Simulation summary

compound, system, method, remark, result
amorphous InGaZnO4 (cooled at 3 K/ps), "Ga atom (with a share of the trapped electrons; neighbours O at 1.84, 1.89 and 1.90 Å; nearest metal In at 2.60 Å; 2.03 Å from the defect) at an O vacancy holding one H (charge -1; as H on metal; the missing O was bonded to 1 Ga and 3 Zn; nearest metals Zn at 2.0 Å, Ga at 2.0 Å, In at 2.1 Å, Zn at 2.8 Å and Ga at 2.9 Å)", r2SCAN meta-GGA, "such values missed their lab check; a learned potential made the glass; metals trap two of the electrons, and in HSE06 such forms are almost never as stable as charge +1", ⁷¹Ga NMR quadrupolar coupling parameter C_Q -15.5 MHz; ηQ 0.41
Zr in place of Hf at the 180° domain wall on (010) in polar orthorhombic (Pca21) HfO2, "with the tetragonal pattern kept and the polar layers in register, at -1% biaxial strain across the polar axis, charge 0, defect at (0, 0, 0) of the non-polar parent's cell, one defect per 53 Å² of wall", r2SCAN+rVV10, -, shortest Zr bond length at the most stable site at the domain wall 2.02 Å; net Bader charge of Zr at its preferred position at the wall 2.70 e; distance from Zr to its nearest bonded neighbour in the preferred domain 2.02 Å; Zr Bader charge in the more stable domain 2.69 e
"SiF₂O(SiH₂O)₂ ring + HF₂⁻ reaction (aqueous, Si-O cleavage at SiF₂-O, strained SiO₂ cluster model)", "3 additional explicit H₂O, etchant at 1 mol L⁻¹, associative reaction path", ωB97M-V/C-PCM//B3LYP-D4, this method missed its lab check; the change with temperature is unreliable, log10(k_Eyring/s⁻¹) per bond at 80 °C with 1 mol/L etchant 7.2
"HCl precursor or reactant on a dried a-SiO₂ film surface with strained, exposed Si and 1.4 free OH/nm²", "adsorbed without dissociation, 0.69/nm²", rev-vdW-DF2//r2SCAN+rVV10, "the same calculation in r2SCAN+rVV10 missed its lab check; one small patch, and a learned potential made the glass; the surface is metastable, as it has a lower form", ΔE_ads (negative means binding) -0.44 eV
amorphous HfO2 with 6.7 OH per nm², "reaction HCOOH → O2CH* + H* (by O-H scission), 1.19 nm² cell", r2SCAN+rVV10, this method missed its lab check on barriers; one patch of a glass that a learned potential made; the saddle may be that of another motion, activation barrier relative to the adsorbed state 0.40 eV; energy of the transition state with respect to the separated reactants -0.84 eV
gas-phase dissociative ionization e⁻ + AlH(OiPr) → AlH + OiPr⁺ (rearranged) + 2 e⁻, -, PBE0-D3(BJ)//ωB97X-D3(BJ), not checked against measurements, minimum energy thermochemically required for the reaction at 0 K 9.11 eV
interstitial H in amorphous Ga-Zn oxide (Ga:Zn = 1:2), "156-atom sample no. 7, Fermi level at the conduction band minimum, against ½H2", DD-PBE0, "a learned potential made the glass; the activation energy is too high, to judge by measurements", "E_form,min + E_mig (long-range), charge +1 1.05 eV"
gas-phase dissociation SiMe(OEt)2⁻ → Si(OEt)2 + CH3⁻, -, ωB97M-V//ωB97X-D3(BJ), not checked against measurements, 0 K dissociation energy 2.79 eV